First-principles data

With HSE06+SOC, we obtain for electrons in the conduction band of Ba$_3$Sc$_2$O$_5$F$_2$ (space group I4/mmm, #139) a largest ratio of power factor to scattering time at 300 K with a thermopower of at least 100 μV/K in magnitude of 5.2 ×10¹⁰ W/(m K² s).

With r2SCAN+SOC, we obtain for electrons in the conduction band of Sn$_2$As$_2$Te$_5$ (space group P-3m1, #164) (remark: The undoped crystal's own electrons and holes change the coefficient by 10 μV/K or more up to 10¹⁹ per cm³ at 300 K, up to 10²⁰ at 600 K and up to 10²⁰ at 900 K, and the second set's often at heavier doping and lower temperature too. Those values, of which some even have their sign reversed, hang on the gap, and on giving electrons and holes the same relaxation time. r2SCAN usually makes a gap too narrow) a maximum PF/τ at 300 K of 22 ×10¹⁰ W/(m K² s), a maximum PF/τ at 600 K of 77 ×10¹⁰ W/(m K² s) and a maximum PF/τ at 900 K of 130 ×10¹⁰ W/(m K² s).

With HSE06+SOC, we obtain for free holes in Cu$_2$ZrSeS$_2$ (space group C2/m, #12) a largest ratio of power factor to scattering time at 600 K with a thermopower of at least 100 μV/K in magnitude of 25 ×10¹⁰ W/(m K² s).

Calculations on electrons in the conduction band of Ba$_2$MgF$_6$ (space group I4/mmm, #139) with HSE06+SOC yield a maximum PF/τ at 300 K of 3.9 ×10¹⁰ W/(m K² s), a maximum PF/τ at 600 K of 14 ×10¹⁰ W/(m K² s) and a maximum PF/τ at 900 K of 26 ×10¹⁰ W/(m K² s).

With r2SCAN+SOC, we obtain for electrons in the conduction band of ordered BaSr$_{1.5}$Ca$_{0.5}$MgSi$_2$O$_8$ (space group Pm, #6) a largest ratio of power factor to scattering time at 900 K with a thermopower of at least 100 μV/K in magnitude of 17 ×10¹⁰ W/(m K² s).

Calculations on free holes in ZrGeTe (space group P4/nmm, #129) with r2SCAN+SOC (remark: The undoped crystal's own electrons and holes change the coefficient by 10 μV/K or more up to 10²¹ per cm³ at 300 K, up to 10²¹ at 600 K and up to 10²¹ at 900 K, and the second set's often at heavier doping and lower temperature too. Those values, of which some even have their sign reversed, hang on the overlap, and on giving electrons and holes the same relaxation time. r2SCAN can close a real gap. HSE06 gives these bands no gap) yield a maximum PF/τ at 900 K of 1.1 ×10¹⁰ W/(m K² s).

With r2SCAN+SOC, we obtain for free holes in BaAl$_2$Si$_2$ (space group Cmcm, #63) (remark: The undoped crystal's own electrons and holes change the coefficient by 10 μV/K or more up to 10²¹ per cm³ at 300 K, up to 10²¹ at 600 K and up to 10²¹ at 900 K, and the second set's often at heavier doping and lower temperature too. Those values, of which some even have their sign reversed, hang on the overlap, and on giving electrons and holes the same relaxation time. r2SCAN can close a real gap) a maximum PF/τ at 300 K of 0.26 ×10¹⁰ W/(m K² s), a maximum PF/τ at 600 K of 0.84 ×10¹⁰ W/(m K² s) and a maximum PF/τ at 900 K of 1.6 ×10¹⁰ W/(m K² s).

With r2SCAN+SOC, we obtain for free holes in Mg$_3$V$_2$O$_8$ (space group Cmce, #64) a maximum PF/τ at 600 K of 13 ×10¹⁰ W/(m K² s) and a maximum PF/τ at 900 K of 14 ×10¹⁰ W/(m K² s).

Calculations on free holes in Ag$_3$InGa$_2$Se$_6$ (space group I-4, #82) with HSE06+SOC yield a maximum PF/τ at 300 K of 5.3 ×10¹⁰ W/(m K² s), a maximum PF/τ at 600 K of 15 ×10¹⁰ W/(m K² s) and a maximum PF/τ at 900 K of 24 ×10¹⁰ W/(m K² s).

Calculations on electrons in the conduction band of monoclinic BiScO$_3$ with r2SCAN+SOC yield a largest ratio of power factor to scattering time at 900 K with a thermopower of at least 100 μV/K in magnitude of 19 ×10¹⁰ W/(m K² s).

With r2SCAN+SOC, we obtain for holes in In2O3 (space group Pbca) (remark: The holes are so heavy that they may hop rather than move in bands, which the calculation assumes) a maximum PF/τ at 300 K of 22 ×10¹⁰ W/(m K² s).

Calculations on free holes in perovskite CaHfS$_3$ with HSE06+SOC yield a maximum PF/τ at 600 K of 23 ×10¹⁰ W/(m K² s) and a maximum PF/τ at 900 K of 37 ×10¹⁰ W/(m K² s).

Calculations on holes in Ba2MgO3 (space group C2/c) with r2SCAN+SOC yield a maximum PF/τ at 300 K of 11 ×10¹⁰ W/(m K² s), a maximum PF/τ at 600 K of 14 ×10¹⁰ W/(m K² s) and a maximum PF/τ at 900 K of 15 ×10¹⁰ W/(m K² s).

With HSE06+SOC, we obtain for free holes in Bi$_2$Ge$_2$Te$_5$ (space group R3m, #160) a maximum PF/τ at 300 K of 3.2 ×10¹⁰ W/(m K² s), a maximum PF/τ at 600 K of 2.4 ×10¹⁰ W/(m K² s) and a maximum PF/τ at 900 K of 4.3 ×10¹⁰ W/(m K² s).

Calculations on electrons in the conduction band of NH$_4$Al(CO$_3$)(OH)$_2$ (space group Pnma, #62) with r2SCAN+SOC yield a maximum PF/τ at 300 K of 3.7 ×10¹⁰ W/(m K² s).

With HSE06+SOC, we obtain for electrons in the conduction band of Cu$_2$AlBSe$_4$ (space group I-4, #82) a largest ratio of power factor to scattering time at 300 K with a thermopower of at least 100 μV/K in magnitude of 4.9 ×10¹⁰ W/(m K² s).

Calculations on free holes in Zn$_2$MoO$_4$(TeO$_3$) (space group P2$_1$, #4) with r2SCAN+SOC (remark: The holes are so heavy that they may hop rather than move in bands, which the calculation assumes) yield a maximum PF/τ at 300 K of 10 ×10¹⁰ W/(m K² s), a maximum PF/τ at 600 K of 11 ×10¹⁰ W/(m K² s) and a maximum PF/τ at 900 K of 11 ×10¹⁰ W/(m K² s).

Calculations on free holes in ordered CdTe$_{0.8}$S$_{0.2}$ (space group R3m, #160) with HSE06+SOC yield a maximum PF/τ at 300 K of 3.0 ×10¹⁰ W/(m K² s), a maximum PF/τ at 600 K of 9.4 ×10¹⁰ W/(m K² s) and a maximum PF/τ at 900 K of 18 ×10¹⁰ W/(m K² s).

With r2SCAN+SOC, we obtain for free holes in Bi$_2$MgTe$_4$ (space group R-3m, #166) (remark: The undoped crystal's own electrons and holes change the coefficient by 10 μV/K or more up to 10¹⁹ per cm³ at 600 K and up to 10²⁰ at 900 K, and the second set's often at heavier doping and lower temperature too. Those values, of which some even have their sign reversed, hang on the gap, and on giving electrons and holes the same relaxation time. r2SCAN usually makes a gap too narrow. HSE06 gives these bands a gap of 0.32 eV) a maximum PF/τ at 600 K of 37 ×10¹⁰ W/(m K² s) and a maximum PF/τ at 900 K of 58 ×10¹⁰ W/(m K² s).

Calculations on holes in Ba4SrTe5 (space group R-3m) with HSE06+SOC yield a maximum PF/τ at 300 K of 5.6 ×10¹⁰ W/(m K² s), a maximum PF/τ at 600 K of 14 ×10¹⁰ W/(m K² s) and a maximum PF/τ at 900 K of 29 ×10¹⁰ W/(m K² s).

With HSE06+SOC, we obtain for free holes in CaZnOS (space group P6$_3$mc, #186) a maximum PF/τ at 300 K of 9.7 ×10¹⁰ W/(m K² s), a maximum PF/τ at 600 K of 27 ×10¹⁰ W/(m K² s) and a maximum PF/τ at 900 K of 46 ×10¹⁰ W/(m K² s).

Calculations on free holes in Ba$_9$Ge$_4$O (space group I4/m, #87) with HSE06+SOC yield a maximum PF/τ at 600 K of 25 ×10¹⁰ W/(m K² s) and a maximum PF/τ at 900 K of 29 ×10¹⁰ W/(m K² s).

Calculations on electrons in the conduction band of LaScTeO$_6$ (space group P-31c, #163) with HSE06+SOC yield a largest ratio of power factor to scattering time at 300 K with a thermopower of at least 100 μV/K in magnitude of 11 ×10¹⁰ W/(m K² s).

With HSE06+SOC, we obtain for electrons in CaAu2F12 (space group C2) (remark: The electrons are so heavy that they may hop rather than move in bands, which the calculation assumes) a maximum PF/τ at 600 K of 11 ×10¹⁰ W/(m K² s) and a maximum PF/τ at 900 K of 9.1 ×10¹⁰ W/(m K² s).